First-principles data

SnCo3Ge2 (No. 191) / PBEsol (remark: without LO-TO splitting) / highest zone-center phonon 320 cm-1
Bi2STeI2 (No. 156) / rVV10 / formation energy -0.57 eV/atom
Ti4RuCu3 (No. 99) / PBEsol (remark: without LO-TO splitting) / highest zone-center phonon 296 cm-1
Y2FeZnC (P4/mmm), +3.6% uniaxial strain along [110], other dimensions held / HSE06 / density of states within about 0.2 eV of the Fermi level 0.347 states/eV per atom / energy relative to the unstrained cell 11.66 meV/atom / uniaxial stress, positive in tension 5.692 GPa